SiH3 on acac-precovered Ru(0001) (2.5 acac/nm²), 1.59 nm² cell, acac: acetylacetonate / rev-vdW-DF2 / shortest adsorbate-to-substrate Si–Ru bond distance 2.32 angstrom / shortest adsorbate-to-substrate H–Ru bond distance 1.72 angstrom / max. Si-H bond length (adsorbate) 1.79 angstrom